Calculated properties

1. Ta4C3N [Fmm2, orthorhombic], +1.12% shear deformation between [100] and [010]: DFT-PBEsol mean distance to the nearest neighbour 2.225 Å, shortest distance from N to its first shell of neighbours 2.227 Å, longest distance from N to its first shell of neighbours 2.268 Å
2. HfCd2 [Fd-3m, cubic], at the lattice parameters of HfZn2: DFT-PBEsol mean distance to the nearest neighbour 2.704 Å, mean distance from the Cd site to its 6 nearest neighbours 2.556 Å